Computed values

VPtGa (space group I4mm)
functional: HSE06
remark: doubtful: it includes the strain energy of another functional's geometry
ΔH<sub>f</sub>: -0.56 eV atom⁻¹

YRhBi<sub>2</sub> (space group C2/m), Ag at the Rh position, on 1 of 8 sublattice sites
functional: PBEsol
electronic density of states near the Fermi level (within about 0.4 eV): 0.648 states/eV per atom

triclinic Cu3AgN4C4O4 (space group P-1)
functional: rev-vdW-DF2
electron effective mass: 0.73 m_e

(100) Y<sub>2</sub>Sc<sub>2</sub>AlN<sub>5</sub> surface (space group C2/m), 4.7 Å slab
functional: PBEsol
E<sub>surf</sub>: 3.03 J m⁻²